chalcopyrite-type ZnGeP2 by Kwant, on bands from HSE06 with spin-orbit coupling (remark: for an indirect gap, without phonons) -> tunnelling current at a reverse bias of 0.3 V -4.43 log₁₀ of A/cm²
Na4Ba3P4 [Immm] by Kwant, on bands from HSE06 with spin-orbit coupling (remark: for an indirect gap, without phonons) -> tunnelling current at a reverse bias of 0.3 V -0.7 log₁₀ of A/cm²